DFT results

DFT-LDA predicts that Ba6Tc2N6O [R-3] (remark: doubtful: it includes the strain energy of another functional's geometry) has a formation energy of -1.18 eV/atom.
r2SCAN-L gives ZrTi₃Si₂ [Fmm2] (remark: doubtful: it includes the strain energy of another functional's geometry) a formation energy of -0.64 eV/atom.